Crystal, Symmetry, System, Functional, Ba–P nearest-neighbour bond length for charge +1 [angstrom], Magnitude of the Ba displacement from its lattice site for defect charge +1 [angstrom], Ba–P nearest-neighbour bond length for charge 0 [angstrom], Magnitude of the Ba displacement from its lattice site for defect charge 0 [angstrom], Ba–P nearest-neighbour bond length for charge -1 [angstrom], Magnitude of the Ba displacement from its lattice site for defect charge -1 [angstrom]
zinc-blende BP, F-43m, Ba on B's site, DD-RSH-CAM, 2.50, 0.77, 2.53, 0.79, 2.59, 0.78